Simulation summary

- (10-17) Al3Mg surface in R-3m: PBEsol electron work function 3.88 eV
- (10-10) Hf3MgN4 surface in P6_3/mmc: r2SCAN electron work function 2.91 eV
- Y3NiRh2 in P-3m1, (01-11) surface, no spin: r2SCAN electron work function 3.10 eV
- Mg5In2Ga in I4/mcm, (301) surface: LDA electron work function 3.94 eV
- (201) IrNb6Li surface in Pm-3: r2SCAN electron work function 3.73 eV
- TiNiSb in P63mc, (11-20) surface, no spin: r²SCAN+rVV10 electron work function 4.42 eV
- (111) Mo3B2 surface in P4/mbm: r2SCAN electron work function 4.78 eV
- Zr2MoN2 in I4/mmm, (001) surface: PBEsol electron work function 3.11 eV
- (219) Zn4Zr5 surface in I4/mmm: r2SCAN electron work function 3.82 eV
- (113) NiTcSc2 surface in P4/mmm: r2SCAN electron work function 3.22 eV
- (10-1) ReZr8 surface in C2/m: r2SCAN electron work function 3.36 eV
- (110) Ni2B surface in Fm-3m, without spin polarization: r2SCAN electron work function 4.99 eV
- W2ReC3 in P-6m2, (11-20) surface: r2SCAN electron work function 4.92 eV
- (100) NiCoGe4 surface in P4/mmm, without spin polarization: r2SCAN electron work function 4.74 eV
- (110) Rb4Cs2O surface in I4/mmm: r2SCAN electron work function 1.95 eV
- (112) Ni5CoSi2 surface in P4/mmm: r2SCAN electron work function 4.93 eV